Computed values

Calculations on Ba4ZrO6 (R-3c) with r²SCAN yield an effective mass of holes in the a–b plane of 3.2 mₑ and a hole effective mass along c of 0.77 mₑ.
Calculations on CsLiMnCl6 (#149) with r2SCAN+U+rVV10 yield an electron effective mass of 8.80 mₑ.